Computed values

When Ba2SrB2O6 in C2/m is calculated with r2SCAN meta-GGA (remark: doubtful), the hole mass (harmonic mean over directions) is 1.965 m_e.
We ran r2SCAN meta-GGA on Cr substituting for Ti (Cr_Ti) in CaTi2O4 in Cmcm (1 out of 12) (remark: doubtful: the cells may be in different spin or electronic states, so their differences needn't come from the stated change) and found that its density of states within about 0.4 eV of the Fermi level is 0.332 states/eV per atom.
When a (110) surface slab of Ir4Rh4Ni (slab thickness of about 11 Å, surface indexed in the ordered cell) is calculated with r2SCAN meta-GGA, the work function is 5.25 eV.
We ran vdW-DF-C09 on AgPbAsS3(001) in P21/c (7.2 Å thick layer) and found that its electron affinity is 3.68 eV.
When Ga6Al2P4SbAs3 in Cm is calculated with PET-OMat-S (machine-learned potential), the energy of formation is -0.36 eV per atom.
We ran DFT-LDA on Na2LiRhH6 in Fm-3m and found that its mean electron mass is 0.71 electron masses.
We ran DFT (PBEsol) on Sb substituting for Se (Sb_Se) in Pb8SSe3Te4 in R-3m (1 out of 6) (remark: doubtful) and found that its substitution energy is 1.65 eV.
We ran PBEsol+DMFT on S substituting for O (S_O) (site 3 of 4) in Na2H2Ni3P2O10 in P-1 (1 out of 20) and found that its largest lasting moment of a d shell in the paramagnet is 1.879 μB and its largest instantaneous moment of a d shell is 1.910 μB.
We ran DFT (PBEsol) on W substituting for Mo (W_Mo) in MoCo4Pt in F-43m (1 out of 4) and found that its density of states within about 0.4 eV of the Fermi level is 1.476 states/eV per atom, its spin polarisation near the Fermi level is -43.44 %, its net spin moment of the cell is 10.64 μB and its largest spin moment on one atom is 0.754 μB.
When Ge substituting for Cu (Ge_Cu) in L12 PdCu3 in Pm-3m (1 out of 24) is calculated with r2SCAN meta-GGA, the substitution energy is -0.71 eV.
When Fe substituting for Mn (Fe_Mn) in Ruddlesden-Popper Sr3Mn2O7 (1 out of 8) is calculated with PBEsol+DMFT (remark: not the ground state), the largest lasting moment of a d shell in the paramagnet is 3.507 μB and the largest instantaneous moment of a d shell is 3.685 μB.
When HfTi2VO8 in Immm is calculated with DFT (PBEsol), the longitudinal speed of sound in a polycrystal is 7.918 km/s, the transverse speed of sound in a polycrystal is 4.229 km/s and the elastic Debye temperature is 638.6 K.
We ran SCAN+rVV10 on a sheet of Mg2SeI2 in P-3m1 (1 layer) and found that its calculated smallest direct gap is 3.740 eV.
When AuCu5(10-10) in P-62m (11.7 Å thick layer) is calculated with PET-MAD-S 1.6 (machine-learned potential), the surface energy is 1.65 J/m².
We ran SevenNet-l3i5 (machine-learned potential) on Co substituting for Cu in CuZrP2 in P4/nmm (1 in 8) and found that its substitution energy is -0.83 eV.
When the (100) surface of Y2Ge5 in Pmmn (9.7 Å film) is calculated with r2SCAN+rVV10, the density of states within about 0.2 eV of the Fermi level is 0.434 states/eV per atom.
When I substituting for Cl (I_Cl) in CdBiS2Cl in C2/m (1 out of 6) is calculated with HSE06 hybrid DFT, the lattice constant a is 13.06 Å, the lattice constant b is 3.992 Å, the lattice constant c is 9.672 Å, the mean distance from the doped site to its 2 nearest neighbours is 2.972 Å and the change in volume per atom is 2.485 %.
When ZrInSn(001) in Cmcm (4.2 Å thick layer) is calculated with HSE06 hybrid DFT (remark: doubtful: it includes the strain energy of another functional's geometry), the surface energy is 1.08 J/m².
When Mg2Zn3Al2(010) in C2/m (10.2 Å thick layer) is calculated with HSE06 hybrid DFT, the work function is 4.18 eV.
We ran vdW-DF-cx on a nanosheet of ZrV2SnSe8 in C2 (1 ML) (remark: doubtful: it includes the strain energy of another functional's geometry) and found that its energy of formation is -0.66 eV per atom.
When KYRuH6 in F-43m is calculated with MN12-SX, the calculated widest gap near the Fermi level is 4.076 eV and the calculated gap between filled and empty levels is 4.076 eV.
We ran r2SCAN+SOC on Cl substituting for S (Cl_S) (next to 3 W) in a sheet of TaW2SnS8 (1 out of 32) and found that its density of states within about 0.4 eV of the Fermi level is 0.250 states/eV per atom.
We ran rVV10 on Al substituting for Co (Al_Co) in Sc4IrCo2 in R-3m (1 out of 8) (remark: doubtful: it includes the strain energy of another functional's geometry) and found that its substitution energy is -0.05 eV.
We ran HSE06 hybrid DFT on Ir substituting for Sr (Ir_Sr) (9-fold site) in Ruddlesden–Popper Sr3Ti2O7 (1 out of 12) and found that its calculated widest gap near the Fermi level is 2.337 eV, its calculated gap between filled and empty levels is 2.337 eV, its net spin moment of the cell is 1 μB and its largest spin moment on one atom is 0.567 μB. When undoped Sr3Ti2O7 (layered perovskite, I4/mmm) is measured, the band gap is 3.2 eV.